Computed values

- amorphous SiO₂ surface with a Si-CH₃ density of 4.1 nm⁻², reaction BuSH → SBu* + H* (by S-H scission, opening one of the surface's Si-O bonds; BuSH = butanethiol), supercell area 1.45 nm², p_gas = 10 Pa: transition-state theory on rev-vdW-DF2//r²SCAN+rVV10 (remark: this method missed its lab check on sticking probabilities; may include the release of crowding strain; one patch of a glass that a learned potential made; the product can fall back, so it assumes a further step that takes 1 s; the slab may have a lower form) log10 of the net rate per site in s⁻¹, ignoring competing reactions (150 °C) -15.4, log10 of the net rate per site in s⁻¹, ignoring competing reactions (250 °C) -15.2, log10 of the net rate per site in s⁻¹, ignoring competing reactions (350 °C) -15.0, log10 of the net rate per site in s⁻¹, ignoring competing reactions (450 °C) -14.9
- amorphous Si₃N₄, surface groups: 4.3 NH₂/nm² + 4.3 NH/nm², reaction Ru(chd)(CO)3 → RuC9H8O3(NH2)* (in which the surface's Si-N bond parts, with what it took from the surface in brackets; Ru(chd)(CO)3 = tricarbonyl(1,3-cyclohexadiene)ruthenium) at a full inhibitor layer of acetylacetone (enol) (bound by Hacac + NH2* → C5H7O2* + NH3; 3.4 per nm²), supercell area 1.16 nm², p_gas = 10 Pa: transition-state theory on rev-vdW-DF2//r²SCAN+rVV10 (remark: not checked against measurements; from a constrained structure, not a true saddle; its edge-sharing tetrahedra may be unusually reactive; one patch of a glass that a learned potential made; the final products' energy is unknown; the slab has a lower form; with estimated vibrations) log10 of the net rate per site in s⁻¹, ignoring competing reactions (150 °C) -51.0, log10 of the net rate per site in s⁻¹, ignoring competing reactions (250 °C) -41.8, log10 of the net rate per site in s⁻¹, ignoring competing reactions (350 °C) -35.5